RbBrF6 (R-3m) by GGA-PBEsol => ΔH<sub>f</sub> -1.60 eV atom⁻¹
TiSeSN3Cl2 (P-1) by rev-vdW-DF2 => ΔH<sub>f</sub> -0.44 eV atom⁻¹
Pt2Ni3CuAl6 (Amm2) by rev-vdW-DF2 (remark: doubtful: it includes the strain energy of another functional's geometry) => ΔH<sub>f</sub> -0.68 eV atom⁻¹
orthorhombic AlCr<sub>5</sub>Ti<sub>6</sub> (No. 71) by SevenNet-0 (machine-learned potential) => ΔH<sub>f</sub> -0.18 eV atom⁻¹
SnGeAs<sub>4</sub>Se<sub>8</sub>, ultrathin sheet by HSE (remark: doubtful: it includes the strain energy of another functional's geometry) => ΔH<sub>f</sub> -0.10 eV atom⁻¹
cubic RhCoTa<sub>4</sub> (No. 216) by MS-B86bl (remark: not the ground state; doubtful) => ΔH<sub>f</sub> 0.50 eV atom⁻¹
tetragonal AlHg<sub>4</sub>Hf<sub>5</sub> (No. 123) by DFT-LDA => ΔH<sub>f</sub> -0.26 eV atom⁻¹
orthorhombic ZrK<sub>3</sub>NaSe<sub>2</sub>S<sub>2</sub> (No. 35) by PET-MAD-S 1.6+D3(BJ) (machine-learned potential) => ΔH<sub>f</sub> -1.39 eV atom⁻¹
tetragonal InFeHf<sub>2</sub> (No. 123) by RPA@PBEsol (remark: doubtful: it includes the strain energy of another functional's geometry) => ΔH<sub>f</sub> -0.17 eV atom⁻¹
tetragonal SnIn<sub>3</sub>Ag<sub>12</sub> (No. 123) by vdW-DF2 (remark: doubtful: it includes the strain energy of another functional's geometry) => ΔH<sub>f</sub> 0.16 eV atom⁻¹
trigonal Ti<sub>2</sub>TaSe<sub>4</sub>Te<sub>2</sub> (No. 156) by MACE-MPA-0 (machine-learned potential) (remark: doubtful: it includes the strain energy of another functional's geometry) => ΔH<sub>f</sub> -0.79 eV atom⁻¹
Co4Ga (I4/m) by TM (remark: doubtful: it includes the strain energy of another functional's geometry) => ΔH<sub>f</sub> -0.10 eV atom⁻¹